Simulation summary

We ran rSCAN on rock-salt YS and found that its density of states N(E) averaged over approximately EF ± 0.2 eV is 0.439 states/eV per atom and its mean carrier speed at the Fermi energy is 8.996 10⁵ m/s.

We ran DFT-HSE06 on Zr2WGe6 (C222) and found that its formation energy per atom is -0.35 eV atom⁻¹.